ordered Ga0.5Al0.5As (P3m1), under 2 GPa; MS2; hole effective mass (harmonic mean over directions): 0.208 m₀
HfSi2O6 (C222), [001], [100] shear strain component = +4.5%; DFT (PBE) (remark: doubtful); hole effective mass (harmonic mean over directions): 1.972 m₀
Sr2HfTiO6 (P4/mbm); DFT (PBE) (remark: doubtful); hole effective mass (harmonic mean over directions): 1.766 m₀
InGaAl2Sb4 (P-4m2); PW91; hole effective mass (harmonic mean over directions): 0.059 m₀
YIn4N5 (I4/m), (001) in-plane biaxial strain of -1.5%; DFT-LDA; hole effective mass (harmonic mean over directions): 0.692 m₀
Cd2Zn3S4Se (R3m), (0001) in-plane biaxial strain of -3.6%; DFT (PBEsol); hole effective mass (harmonic mean over directions): 0.294 m₀; strain energy: 22.54 meV per atom; average of the two in-plane principal stresses (tension taken as positive): -4.549 GPa
MgCd5S6 (P31m); DFT (PBEsol); hole effective mass (harmonic mean over directions): 0.410 m₀
Al6PAs5 (Pm), ε_biax = -4.5% in the (001) plane, all other strains zero; rSCAN; hole effective mass (harmonic mean over directions): 0.300 m₀
In4Ga4S3Se5 (P3m1), +6.75% shear strain between [1-100] and [0001]; PBE+D3(BJ) (remark: doubtful: the cell's symmetry or starting geometry may have kept it from a lower structure); hole effective mass (harmonic mean over directions): 0.305 m₀; strain energy: 1.993 meV per atom; shearing stress: 0.025 GPa
HfTi3O8 (Cm), +1% biaxial strain in the (100) plane; DFT (PBEsol); hole effective mass (harmonic mean over directions): 1.361 m₀; strain energy: 1.587 meV per atom; average of the two in-plane principal stresses (tension taken as positive): 2.036 GPa
beta-GeBr4, under 1 GPa; r2SCAN+D3(BJ) (remark: doubtful); hole effective mass (harmonic mean over directions): 1.926 m₀
Au2PbGeSe4 (I-4); DFT (PBE) (remark: doubtful: the gap is so narrow that the bands may be inverted); hole effective mass (harmonic mean over directions): 0.557 m₀
HfSi2C3 (P3m1); r2SCAN meta-GGA; hole effective mass (harmonic mean over directions): 0.384 m₀
ordered Cs0.5Na0.5Cl (R-3m); r2SCAN meta-GGA; hole effective mass (harmonic mean over directions): 1.355 m₀
Lu2TaNbO8 (P2), -2.25% uniaxial strain along [100], other dimensions held; DFT (PBE); hole effective mass (harmonic mean over directions): 1.833 m₀; strain energy: 6.419 meV per atom; σ (uniaxial, tension positive): -7.106 GPa
InGa2BN4 (P3m1), under 8 GPa; r2SCAN meta-GGA; hole effective mass (harmonic mean over directions): 0.553 m₀
ordered MoS0.5Se1.5 (P-6m2), (0001) in-plane biaxial strain of -1%; SCAN; hole effective mass (harmonic mean over directions): 1.207 m₀
Li6CdO4 (P4_2/nmc), in the Li6ZnO4 lattice; LDA+U; hole effective mass (harmonic mean over directions): 1.715 m₀
Al4Te2SeS (P3); DFT-LDA; hole effective mass (harmonic mean over directions): 0.334 m₀
cubic perovskite SnHfO3; LAK; hole effective mass (harmonic mean over directions): 0.435 m₀
Zn2HfSnO6 (R3), (10-10) in-plane biaxial strain of +0.8%; DFT (PBE) (remark: doubtful); hole effective mass (harmonic mean over directions): 4.162 m₀
PbCdSe2 (R-3m), (0001) in-plane biaxial strain of +1.5%; DFT (PBEsol) (remark: doubtful: the gap is so narrow that the bands may be inverted); hole effective mass (harmonic mean over directions): 0.264 m₀
SnO, atomically thin sheet, +2% in-plane uniaxial strain perpendicular to the shortest lattice vector; DFT (PBEsol); hole effective mass (harmonic mean over directions): 0.927 m₀; strain energy: -0.059 meV per atom; uniaxial membrane stress (negative in compression): 0.122 N/m
Y3InGa3AlN8 (Pm), ε = +3% along [001], all other strain components zero; DFT (PBE); hole effective mass (harmonic mean over directions): 2.446 m₀; strain energy: 7.978 meV per atom; σ (uniaxial, tension positive): 5.973 GPa